Computed values

Compound & Space group & Functional & Result \\
\hline
GaInV4C2 & No. 187 & r2SCAN & optical absorption per unit volume of a small spherical particle in water between 400 and 700 nm 12 μm²/μm³; optical absorption per unit volume of a small spherical particle in water between 700 and 1350 nm 5.4 μm²/μm³ \\
La6Co2Rh & P-31m & r2SCAN+rVV10 & magnetic moment per atom 0.00 μB/atom \\
SmPm2Li3S6 & No. 12 & r2SCAN & electron DOS mass mde 1.2 mₑ; 300 K effective density of conduction-band states NC 3.2e+19 cm^-3; CB1–CB2 separation 0.59 eV; effective hole mass 0.96 mₑ; density-of-states mass md* for holes 2.1 mₑ; Nv at 300 K 7.7e+19 cm^-3 \\
C20H26CoF8N4O10 & No. 2 & r2SCAN+rVV10 & elastic stiffness constant C24 1.6 GPa; elastic stiffness constant C25 1.2 GPa; elastic stiffness constant C26 -2.0 GPa; elastic stiffness constant C34 8.0 GPa; elastic stiffness constant C35 0.5 GPa; elastic stiffness constant C36 1.3 GPa \\
CrSrF6 & No. 148 & r2SCAN+U & average QTAIM charge of Sr 1.77 e; average QTAIM charge of Cr 2.35 e; average QTAIM charge of F -0.69 e \\
C5H4CoNO3P & No. 14 & r2SCAN+rVV10 shifted to the HSE06 gap & index of refraction at 50° to the a-axis for a wavelength of 589 nm 1.61; refractive index (589 nm, 22° from c) 1.84; b-axis refractive index at 589 nm 1.86 \\
BaAuSn4 & Cmcm & r2SCAN & shortest Au–Sn distance 2.81 angstrom; minimum Sn–Sn interatomic distance 3.19 angstrom; shortest Ba–Sn distance 3.53 angstrom \\
Sc4SnGeC & Cmcm & r2SCAN & density of states at the Fermi energy 0.074 per eV per atom \\
Pb2CdMgRb4 & No. 12 & r2SCAN & volume 43.5 Å³ per atom \\
BaLi2Br4 & No. 122 & HSE06 & theoretical band gap 5.77 eV \\
ZnAuTi2 & No. 123 & r2SCAN & electric field gradient (EFG) Vzz at titanium nuclei 2.21 ×10²¹ V/m²; ηQ(Ti) 0.80; absolute value of the nuclear quadrupole coupling constant of titanium 13.2 MHz; highest Ti NQR frequency 2.64 MHz; electric field gradient (EFG) Vzz at zinc nuclei -4.35 ×10²¹ V/m²; ηQ(Zn) 0.00 \\
RhIr3 & Cmmm & r2SCAN & optical absorption per unit volume of a small spherical particle in water between 400 and 700 nm 6.7 μm²/μm³; optical absorption per unit volume of a small spherical particle in water between 700 and 1350 nm 1.8 μm²/μm³ \\
YPd6Si4 & P-6m2 & r2SCAN & R at λ = 450 nm 49 %; R at λ = 550 nm 44 %; R at λ = 633 nm 47 %; R at λ = 650 nm 50 % \\
C15H13NO & No. 9 & r2SCAN+rVV10 & formation energy per atom -0.11 eV atom⁻¹ \\
RhFeSbO6 & No. 163 & r2SCAN+U & average QTAIM charge of Fe 1.99 e; average QTAIM charge of Rh 1.63 e; average QTAIM charge of Sb 3.03 e; average QTAIM charge of O -1.11 e \\
LuKGe2O6 & No. 15 & r2SCAN & volume 14.0 Å³ per atom \\